Crystal & System & Theory & C_Q(¹⁷O) [MHz] & net unpaired spin inside the atomic Voronoi polyhedron [electrons] \\
\hline
m-HfO2 & complex of Hf-site Sn and Hf-site Y, charge +1, spin 1, about C1 symmetry, nucleus: O with 3 Hf at 2.15 to 2.20 Å and 1 O at 2.25 Å, 4.55 Å from the atom with the most spin & r2SCAN on HSE06 geometries & -8.68 & 0.548 \\